crystal; space group; case; method; remark; result; observed
C4Si3V; Cm, no. 8; -; r²SCAN; -; average nearest-neighbor distance at the 4-coordinate V site 1.970 Å; -
BaMgTl3; I-4m2, no. 119; -; mBEEF; -; theoretical band gap 0.00 eV; -
2H-copper(I) aluminate; P6_3/mmc, no. 194; at 12 gigapascals; SCAN; -; theoretical band gap 2.44 eV; -
Cl4GaMoO; C2, no. 5; -; rVV10; -; highest spin moment of any atom 0.455 μB; -
BaCaO4Pd; P2/m, no. 10; -; vdW-DF3-opt1; -; bulk modulus B 95 GPa; -
Heusler Co2MnSn; -; (001) in-plane biaxial strain of +3%, no out-of-plane cell relaxation; r²SCAN; -; magnetic moment per atom 1.35 Bohr magnetons per atom; unstrained Co2MnSn (Fm-3m): saturation moment per atom = 1.27 μB
AlIrNbTi; F-43m, no. 216; -; r²SCAN; not the ground state; magnetic moment per atom 0.74 Bohr magnetons per atom; -
KRbSb2Sr2; P4mm, no. 99; -; HSE06; -; theoretical band gap 1.73 eV; -
Mg3Ru; P6_3/mmc, no. 194; -; LDA; -; N(E) within ~0.2 eV of EF 0.570 states/eV per atom; -
Ti2Ru3Sb2; R3m; -; PBEsol; -; "hole effective mass (harmonic mean over directions) 0.689 m0; polycrystalline shear modulus in the Voigt-Reuss-Hill approximation 89.66 GPa; modulus of elasticity (Hill average) 233.4 GPa; elastic stiffness c11 327.6 GPa; elastic stiffness c12 139.0 GPa"; -
Al4InPtY; P4/mmm, no. 123; -; r²SCAN; -; theoretical band gap 0.00 eV; -
Pb2SSe2Sn2Te; Pmmm, no. 47; -; r²SCAN; doubtful: the cell and its end members may not have kept one structure; mixing energy relative to Pb2Sn2Se3Te and Pb2Sn2S3Te in the Pmmm structure 1.538 meV atom⁻¹; -